Task: estimate the r2SCAN result for the Mg6Sc2Y(0001) surface (No. 191) (YSc2 termination above 6 Mg and, on the other side, 6 Mg termination above YSc2).
Answer: mean surface energy 1.07 J/m² and mean tensile surface stress averaged over directions 0.5 N/m

Q: What does r2SCAN give for the CaGe2Pt(001) surface (No. 63) (CaGe2 termination above Ge and, on the other side, Ge termination above CaPt2)?
A: The mean surface energy is 1.18 J/m² and the mean tensile surface stress averaged over directions is 0.9 N/m.

Task: estimate the r2SCAN result for the (110) surface of Gd11Y5O24 (C2) (ending in GdO3 over 2 Gd and YO3 and, on the other side, ending in GdO2 over Y2O2, GdO2, GdO3, 2 Gd and GdO3).
Answer: mean surface energy 1.26 J/m², filled surface states above valence top 0.30 eV, empty surface states below conduction bottom 0.57 eV and mean tensile surface stress averaged over directions 0.3 N/m

Task: estimate the r2SCAN result for the Ba2O18Ru7(010) surface (No. 2) (RuO2 termination above O and, on the other side, O termination above RuO and O).
Answer: mean surface energy 1.06 J/m² and mean tensile surface stress averaged over directions 0.2 N/m

Q: What does r2SCAN give for the OTi3(0001) surface (No. 149) (3 Ti termination above 3 Ti and, on the other side, 2 O termination above 3 Ti)?
A: The mean surface energy is 2.04 J/m² and the mean tensile surface stress averaged over directions is 0.0 N/m.

Q: What does r2SCAN give for the D022 NbNi3(001) surface (2 Ni termination above NbNi and, on the other side, NbNi termination above 2 Ni)?
A: The mean surface energy is 2.61 J/m² and the mean tensile surface stress averaged over directions is 2.7 N/m.

Q: What does r2SCAN+rVV10 give for the ordered HgTe0.25Se0.25S0.5(101) surface (No. 121) (half a plane of S termination above Hg)?
A: The mean surface energy is 0.35 J/m² and the mean tensile surface stress averaged over directions is 0.2 N/m.

Q: What does r2SCAN give for the AlCuLaNi(10-11) surface (No. 160) (half a plane of Al termination above Ni and, on the other side, half a plane of Al termination above Cu)?
A: The mean surface energy is 1.46 J/m² and the mean tensile surface stress averaged over directions is 1.1 N/m.

Q: What does r2SCAN give for the B2CeCo3(10-11) surface (No. 191) (Co termination above B and, on the other side, B termination above CeCo2)?
A: The mean surface energy is 2.13 J/m² and the mean tensile surface stress averaged over directions is 2.7 N/m.

Q: What does r2SCAN give for the (112) surface of Si2BAs (I-42d) (ending in Si over Si and BAs and, on the other side, ending in BAs over Si)?
A: The mean surface energy is 1.46 J/m², the empty surface states below conduction bottom is 0.17 eV and the mean tensile surface stress averaged over directions is 0.6 N/m.

Q: What does r2SCAN+rVV10 give for a (010) slab of potassium calcium bromide (KCaBr3) (No. 62) (KBr termination above Br and, on the other side, Br termination above Ca)?
A: The mean surface energy is 0.31 J/m² and the mean tensile surface stress averaged over directions is 0.2 N/m.

Task: estimate the r2SCAN result for the (10-10) surface of Ti3GaC2 (P63/mmc) (ending in TiGa over TiC and, on the other side, ending in TiC over TiC).
Answer: mean surface energy 3.16 J/m² and mean tensile surface stress averaged over directions 0.6 N/m

Task: estimate the r2SCAN result for the Th6Mn23-type Fe23Zr6(100) surface (4 Fe termination above 4 Fe and Zr and, on the other side, Zr4Fe3 termination above 4 Fe).
Answer: mean surface energy 2.17 J/m² and mean tensile surface stress averaged over directions 1.7 N/m

Q: What does r2SCAN+U give for the O32TaTi15(100) surface (No. 115) (Ti4O8 termination above Ti4O8 and Ti4O8 and, on the other side, Ti3TaO8 termination above Ti4O8)?
A: The mean surface energy is 0.95 J/m² and the mean tensile surface stress averaged over directions is 2.3 N/m.

Q: What does r2SCAN give for the Th3P4-type Ce3S4(110) surface (Ce termination above S and, on the other side, S termination above Ce)?
A: The mean surface energy is 0.84 J/m² and the mean tensile surface stress averaged over directions is 0.1 N/m.

Task: estimate the r2SCAN result for the ordered Ba0.5Sr0.5Mg(111) surface (No. 225) (Mg termination above Ba and, on the other side, Sr termination above Mg).
Answer: mean surface energy 0.56 J/m² and mean tensile surface stress averaged over directions 0.1 N/m

Task: estimate the r2SCAN result for the CoNiSi2Y(101) surface (No. 119) (half a plane of Y termination above Co and, on the other side, half a plane of Y termination above Ni).
Answer: mean surface energy 2.16 J/m² and mean tensile surface stress averaged over directions 0.7 N/m

Task: estimate the r2SCAN result for the In4MgSc3(101) surface (No. 139) (Mg termination above In and, on the other side, In termination above Sc, In, Sc, In and Sc).
Answer: mean surface energy 1.08 J/m² and mean tensile surface stress averaged over directions 1.5 N/m

Task: estimate the r2SCAN result for the Al2Co3Mo(001) surface (No. 123) (half a plane of Al termination above Co).
Answer: mean surface energy 2.92 J/m² and mean tensile surface stress averaged over directions 1.8 N/m

Task: estimate the r2SCAN result for the Fe15Ge(110) surface (No. 65) (Fe3Ge termination above 4 Fe and, on the other side, 4 Fe termination above 4 Fe and 4 Fe).
Answer: mean surface energy 2.40 J/m² and mean tensile surface stress averaged over directions 2.2 N/m

Task: estimate the r2SCAN result for the Ag2CuN4O12(001) surface (No. 2) (O (out of NO) termination above O (out of NO), half a plane of O, N (out of NO), N, 2 O, Ag, Cu, Ag, 2 O, N, NO, 4 O, NO, O, NO and O and, on the other side, O (out of NO) termination above half a plane of O, N (out of NO), O, N (out of NO) and O).
Answer: mean surface energy 0.22 J/m², filled surface states above valence top 0.19 eV and mean tensile surface stress averaged over directions 0.2 N/m

Q: What does r2SCAN give for a (100) slab of manganese distannide (MnSn2) (No. 140) (0.25 Sn (out of Sn) termination above Mn, Sn, Sn, Mn, Sn and Sn and, on the other side, 0.75 Sn (out of Sn) termination above Sn)?
A: The mean surface energy is 0.91 J/m² and the mean tensile surface stress averaged over directions is 0.0 N/m.

Q: What does r2SCAN give for the AsPd2(001) surface (No. 36) (Pd termination above As and, on the other side, Pd termination above Pd and Pd)?
A: The mean surface energy is 1.22 J/m² and the mean tensile surface stress averaged over directions is 1.7 N/m.

Task: estimate the r2SCAN result for the (101) surface of AuBe12 (I4/mmm) (ending in Be over Be and 4 Be and, on the other side, ending in AuBe4 over Be).
Answer: mean surface energy 1.20 J/m² and mean tensile surface stress averaged over directions 2.2 N/m

Q: What does r2SCAN+rVV10 give for the (0001) surface of CuNb2S4 (P3m1) (ending in S over Nb and S)?
A: The mean surface energy is 0.20 J/m², the cleavage energy is 24.6 meV/Å² and the mean tensile surface stress averaged over directions is -0.1 N/m.

Task: estimate the r2SCAN result for the orthorhombic calcium metaplumbate(010) surface (CaO termination above O and, on the other side, O termination above Pb).
Answer: mean surface energy 1.06 J/m², filled surface states above valence top 0.37 eV, empty surface states below conduction bottom 0.43 eV and mean tensile surface stress averaged over directions 0.4 N/m

Task: estimate the r2SCAN result for the Mg2NSc6(100) surface (No. 225) (Sc2Mg2 termination above Sc4N and, on the other side, Sc4N termination above Sc2Mg2).
Answer: mean surface energy 1.24 J/m² and mean tensile surface stress averaged over directions 0.7 N/m

Q: What does r2SCAN give for the (100) surface of La2NiIrZn4 (Amm2) (ending in Zn over LaNi and, on the other side, ending in Zn over LaIr)?
A: The mean surface energy is 1.14 J/m² and the mean tensile surface stress averaged over directions is 0.7 N/m.

Task: estimate the r2SCAN+rVV10 result for the (110) surface of MgZn3Te4 (I-42m) (ending in MgZnTe2 over Te and, on the other side, ending in Zn2Te over Te).
Answer: mean surface energy 0.44 J/m² and mean tensile surface stress averaged over directions 0.3 N/m

Q: What does r2SCAN give for the full-Heusler Pd2SnTi(111) surface (Ti termination above Pd and, on the other side, Pd termination above Sn)?
A: The mean surface energy is 1.48 J/m² and the mean tensile surface stress averaged over directions is 1.3 N/m.

Q: What does r2SCAN give for a (10-14) slab of copper chromium diselenide (CuCrSe2) (No. 160) (half a plane of Cu termination above Se and, on the other side, half a plane of Cu termination above CrSe)?
A: The mean surface energy is 0.60 J/m² and the mean tensile surface stress averaged over directions is 0.5 N/m.

Task: estimate the r2SCAN result for the ordered BaHf0.75Ti0.25O3(111) surface (No. 38) (HfO termination above O and, on the other side, BaO termination above HfO2, BaO and 2 O).
Answer: mean surface energy 1.42 J/m² and mean tensile surface stress averaged over directions 1.3 N/m